DFT (PBE) gives In₂AsSb (space group P4̄m2) (P = 3 GPa) a lattice parameter along the a axis of 4.445 Å, a c-axis lattice parameter of 6.282 Å, a mass density of 5.704 g/cm^3, a nearest-neighbor distance averaged over all atoms of 2.692 Å, a minimum first-shell distance around As of 2.661 Å and a distance from As to its farthest first-shell neighbor of 2.661 Å.
DFT (PBEsol) predicts that PdCoSi₂ (space group P2₁) (-1.2% uniaxial deformation along [100]) has a lattice parameter along the a axis of 4.545 Å, a length of lattice vector b of 4.638 Å, a c-axis lattice parameter of 4.639 Å, a mass density of 7.526 g/cm^3, a nearest-neighbor distance averaged over all atoms of 2.382 Å and a minimum first-shell distance around Co of 2.350 Å.